1. a-SiO<sub>2</sub> with a surface OH coverage of 4.1 per nm², reaction O-[C5H13O2Si]* + HfCp2Me2 → O-Hf(C5H5)2Me* + [C5H13O2Si]Me (HfCp2Me2 = bis(cyclopentadienyl)dimethylhafnium) at a full inhibitor layer of trimethoxy(propyl)silane (bound by Si(nPr)(OMe)3 + H* → SiC5H13O2* + CH4O; 2.8 per nm²), 1.45 nm² surface unit cell, gas-phase pressure of 10 Pa: transition-state theory on r²SCAN+rVV10 (remark: not checked against measurements; from a constrained structure, not a true saddle; one patch of a glass that a learned potential made; the slab has a lower form; with estimated vibrations) activation energy for reaction out of the adsorbed state from the Arrhenius equation at 250 °C 3.17 eV, log10 of the pre-exponential factor for the reaction from the adsorbed state in s⁻¹ at 250 °C 12.1, decadic logarithm of the rate coefficient in s⁻¹ for reaction out of the adsorbed state at 250 °C -18.5, lg of the reactive collision probability at the surface at 250 °C -31.7